Calculated properties

Zr diffusion along the Σ5 (210)[001] symmetric tilt grain boundary in fcc Al / PBEsol (remark: the same calculation in r2SCAN missed its lab check) / energy change on segregation from the lowest-energy site in bulk Al (negative if energetically favourable): -0.32 eV